an extra Ga atom in phosphosilicate glass with one P to eight Si, charge 0, mean over cells' lowest sites by PBEsol on r2SCAN geometries (remark: not checked against measurements; the glass is a bond-switching model) => incorporation energy with respect to bulk Ga 2.28 eV, solution energy relative to a free Ga atom -0.78 eV
pristine Mo(110), F atom (bonded to 3 Mo of the surface; one of 6 alike) of reacted SF6 (split into S (on Mo) and 6 × F (on Mo)), coverage 0.89 per nm² by r2SCAN ΔSCF on r2SCAN+rVV10 geometries (remark: its lab check passed, but had no case like this; other products may be lower) => binding energy E_b of the fluorine 1s level with respect to the Fermi energy after calibration to one experimental line 684.66 eV
amorphous In-Zn mixed oxide with a molar In-to-Zn ratio of 1:1, O atom (bonded to 4 In; 3.42 Å from the defect) at interstitial H (charge -1; as a hydroxyl; nearest metals Zn at 2.7 Å, In at 2.7 Å, In at 2.8 Å, Zn at 2.8 Å and In at 3.0 Å) by LAK on r2SCAN geometries (remark: such values missed their lab check; a learned potential made the glass; it may ionize in a larger cell; metals trap two of the electrons, and in HSE06 such forms are almost never as stable as charge +1; includes a lasting rearrangement of the glass) => ¹⁷O quadrupole coupling C_Q (eQV_zz/h) 1.40 MHz
[WO₃(OH)]- in aqueous media, tetrahedral, singlet by ωB97M-V/SMD//B3LYP-D4 with no outer waters => HOMO energy -10.281 eV, ε_LUMO (orbital may be diffuse) 0.870 eV, ΔG_solv (implicit solvent) -296.2 kJ mol⁻¹, electric dipole moment μ (centre-of-mass origin) 5.67 D
Si at the coincidence interface of Mo(110) with bcc Ta(110), one solute atom per 0.63 nm², matched at 9:8 surface cells, rotated by 19.5°, Ta strained by 1.1% and 1.1% by RPBE (remark: the same calculation in r2SCAN missed its lab check; an idealized interface, with no sites tried inside the Ta; an atom of the conductor has entered the other material) => Rice-Wang ΔW_sep per solute, solute retained on the cleaved Mo surface (< 0 embrittling) -0.50 eV
WSe₂ (bottom)/WSSe (top) bilayer with stacking sequence AbA CbC and S-W-Se planes in ascending order, sites lettered from the bottom, anions in capitals, strained to a common lattice by optB86b-vdW (remark: not checked against measurements) => electrostatic potential step Δφ across the slab (vacuum above minus below) 628.8 mV, frequency of the shearing vibration between rigid layers 11.5 cm-1, interlayer breathing mode of rigid layers 24.2 cm-1
TiCp2Me2 adsorbed on α-cristobalite SiO2(101) with 4.9 single silanols per nm², coverage 0.61 per nm², intact by RPBE-D3//r2SCAN+rVV10 (remark: the same calculation in r2SCAN+rVV10 missed its lab check) => adsorbate binding energy E_b (more negative = stronger binding) -0.72 eV
aqueous conversion of [Mn(C2H8N2)(H2O)4]²⁺ (octahedral, sextet, ligand bound by 2 amine N) to [Mn(C2H8N2)(H2O)3]²⁺ (trigonal bipyramidal, sextet, ligand bound by 2 amine N), balanced by liquid water; ligand, in any protonation state: ethylenediamine by PBE0-D3(BJ)/SMD//B3LYP-D4 with no outer waters (remark: not checked against measurements) => Gibbs energy change under standard-state conditions at 25 °C 11.5 kJ mol⁻¹
gas-phase dissociative electron attachment e⁻ + SiMe2(NHtBu) → SiMe(NHtBu) + CH3⁻ by ωB97M-V//ωB97X-D3(BJ) (remark: not checked against measurements) => thermodynamic threshold energy at 0 K 1.86 eV
dimerized Si(100)-(2×1) slab bearing one NH₂ per dimer along one side of the row and one H per dimer along the other, full inhibitor layer of aniline (bound by aniline → C6H6N* + H*, opening a bond of the surface), 1.18 nm² cell, 2.5 molecules per nm² by HSE06-D3(BJ)//r2SCAN+rVV10 (remark: r2SCAN+rVV10 missed its lab check on layers' densities and losses; this layer may not form) => average energy change of the reaction per molecule -0.77 eV, reaction energy for re-adsorption of the most weakly bound molecule -0.82 eV
B4 C1 [Cm], As atom occupying a C lattice site (As_C), on the 2a site with 6 B neighbours at a mean 1.74 Å by DD-RSH-CAM (remark: this method missed its lab check) => highest stable defect charge state 1 e, lowest charge state that is stable -1 e
ion-pair production in the gas phase (e + Ga(OAc)₃ → Ga(OAc)₂⁺ + OAc⁻ + e) by PBE0-D3(BJ)//ωB97X-D3(BJ) (remark: not checked against measurements) => thermodynamic threshold energy at 0 K 7.77 eV
clean (001)-oriented monoclinic HfO₂ surface, surface Hf atom (bonded to 4 O, and to 2 O of the adsorbate; 0.8 Å below the adsorbate-free surface's top heavy atom) beside reacted acetylacetone (enol) (split into C5H7O2 (on Hf) and H (on O)), coverage 0.95 per nm² by r2SCAN ΔSCF on r2SCAN+rVV10 geometries (remark: its lab check passed, but had no case like this; the surface is metastable, as it has a lower form; its calibration, in a metal, may not carry over; other products may be lower; less sure for a transition metal in a compound) => Hf 4f7/2 core-electron binding energy (CEBE) from the adsorbate-free substrate's vacuum level on a scale anchored to one measured line 22.11 eV
hexagonal GaN, P atom occupying a N lattice site (P_N), charge +1, spin 1/2, about C1 symmetry, nucleus: Ga with 3 N at 1.93 Å and 1 P at 2.23 Å, 2.23 Å from the atom with the most spin by HSE06 (remark: the isotropic part lacks core polarization) => isotropic hyperfine parameter a(⁶⁹Ga) -47.4 MHz, axial hyperfine coupling constant b of ⁶⁹Ga (with A∥ = a + 2b) -1.61 MHz
HF adsorption on Ni-terminated δ-Ni₂Si(100), axes ordered b < a < c by detailed balance with unit sticking on r2SCAN+rVV10//rev-vdW-DF2 (remark: the same calculation in rev-vdW-DF2 missed its lab check on binding energies) => log10 k_des(200 °C) in s⁻¹ 10.3, log10 k_des(300 °C) in s⁻¹ 11.0, log10 k_des(400 °C) in s⁻¹ 11.4
Ti_2 on NH-terminated TiN(111), NH filling every site of the next N layer, lowest form found, including any reaction with the surface by r2SCAN+rVV10 (remark: this method missed its lab check; it reacts with the surface, and a lower structure may well be missing; an idealized termination) => energy released per atom when isolated adatoms aggregate into the cluster (positive if exothermic) 0.82 eV, formation energy per metal atom (reference: bulk metal) -0.64 eV, binding energy per atom relative to free atoms (positive = bound) 5.52 eV